HSE06 on r²SCAN+rVV10 geometries run on Al0.67Sc0.33N, layered hexagonal, buckling suppressed by constraint, cation-site dopants Mg (2.08%) and Si (2.08%), relaxed lattice parameters and positions (zero stress), one Al30Sc16SiMgN48 SQS, no configurational averaging (remark: this method missed its lab check) finished: calculated band gap (counting any defect levels) = 2.88 eV
r²SCAN run on N on O's site with added H near the interface of amorphous HfO2 on amorphous InGa3Zn2O8, 0.6 Å into the amorphous InGa3Zn2O8 from interface 1 (remark: one site in one model; includes a wider rearrangement of the stack; an unsure charge correction; the passivant doesn't stay bonded at the defect; not checked against measurements) finished: binding energy (positive if bound) relative to interstitial H 4.9 Å into the amorphous InGa3Zn2O8 (Fermi level at the VBM of amorphous InGa3Zn2O8) = 0.56 eV, binding energy (positive if bound) relative to interstitial H 4.9 Å into the amorphous InGa3Zn2O8 (Fermi level at mid-gap of amorphous InGa3Zn2O8) = 0.56 eV
PBEsol at r²SCAN's lattice run on zinc-blende AlAs, O incorporated on the As sublattice complexed with an Al-site vacancy (O_As–V_Al), charge -2, C3v symmetry, local vibrational mode: the 3rd highest of 4, in a phonon gap (remark: its lab check passed, but had no case like this) finished: harmonic wavenumber (64-site cell, one k-point) = 258 cm-1
HSE run on rock-salt MgO, Cu incorporated on the Mg sublattice (Cu_Mg), spin-polarized, total moment 1 μB at charge state 0 and 0 μB at charge state -1 finished: mass-weighted displacement ΔQ between the charge states (0/-1) = 1.47 amu^½ Å, largest displacement of an atom between the charge states (0/-1) = 0.19 Å
ωB97M-V//r²SCAN+rVV10 run on GaN(000-1) with adsorbed H, reaction AlCH3(g) + H* → AlH(CH3)* (insertion in a surface bond) at a surface N atom, H adatoms at 0.75 per surface atom, 1.05 nm² cell (remark: not checked against measurements) finished: activation barrier (from the adsorbed state) = 1.16 eV, transition-state energy (relative to the separated reactants) = -0.44 eV, reverse barrier = 2.33 eV
HSE06 (partly with r²SCAN force constants) + T-matrix run on ZnInGaO4 (space group R3m, #160), Ta incorporated on the Ga sublattice (Ta_Ga), ordered structure, +2 charge state (remark: not checked against measurements; the defect's scattering is probably a little low; a charged defect's resonance can depend on the cell's size; the real, disordered material conducts heat much less well) finished: lowest resonant phonon-scattering frequency (sharp or broad, from the scattering phase shifts) = 3.1 THz
HSE run on As incorporated in place of trivalent C (bonded to three Si) near the interface between SiO2 and basal-plane 4H-SiC, 0.9 Å into the 4H-SiC from its (000-1) carbon-face interface with SiO2 (interface 2) (remark: one site in one model; this method missed its lab check) finished: transition level above valence band of 4H-SiC (+1/0) = 0.06 eV
optB88-vdW//rev-vdW-DF2 run on CH3CH(CH3)OH* → CH3CH(CH2)OH* + H* on Mo(110) precovered with 2.7 CH2CHCH2/nm², cell cross-section 1.12 nm^2 (remark: the same calculation in rev-vdW-DF2 missed its lab check on clean surfaces' barriers) finished: activation barrier from the adsorbed reactant = 1.05 eV, energy of the transition state less that on the clean surface, both relative to the gas = 0.55 eV
r²SCAN+rVV10 run on polar orthorhombic (Pca21) ZrO2 with Ga on 12.5% of the cation sites and compensating vacancies on 3.12% of the O sites, clamped to the polar phase's (111) plane at 0% biaxial strain, in its own lowest orientation, one quasi-random Zr28Ga4O62 cell (remark: the best-oriented polar phase is strongly distorted) finished: effective coordination number of Ga = 5.1, mean bond length of Ga = 1.957 Å, effective coordination number of Zr = 6.3, mean bond length of Zr = 2.130 Å, effective coordination number of O = 3.2, mean bond length of O = 2.106 Å
r²SCAN + T-matrix and Boltzmann transport run on zinc-blende Ge0.5Si0.5, Sr incorporated on the Si sublattice (Sr_Si), ordered structural model, charge-neutral, strontium displaced from the lattice site on relaxation, like an interstitial with an adjacent vacancy (remark: this method missed its lab check; rough, as it's largely extrapolated to long waves; rough, as its electronic state depends on the k-points; the real, disordered material conducts heat much less well; rough, as an atom is too loosely held to be harmonic; sensitive to a small gap between the defect's levels) finished: lattice thermal conductivity at 300 K (1e21 defects/cm³) = 8.21 W/(m K)
RPBE//r²SCAN+rVV10 run on (100) surface of β-ZrF4 with one ZrF4 unit added, reaction ZrH3* + F* → ZrH3F(g) at the added Zr atom (originally bonded to 6 F), 1.54 nm^2 surface supercell (remark: not checked against measurements) finished: desorption energy of the etch product = 0.70 eV
DD-PBE0 on HSE06 geometries run on alpha-quartz SiO2, S incorporated on the O sublattice complexed with Zr incorporated on the Si sublattice (S_O–Zr_Si), charge +3, spin 1/2, about C1 symmetry, nucleus: O with 2 Si at 1.59 to 1.64 Å, 3.88 Å from the atom with the most spin finished: isotropic ¹⁷O hyperfine coupling a = -2.69 MHz, axial ¹⁷O hyperfine coupling b (A∥ = a + 2b) = -0.59 MHz, quadrupole coupling eQVzz/h of ¹⁷O = -5.78 MHz, net spin on the atom (in its Voronoi cell) = 0.003 electrons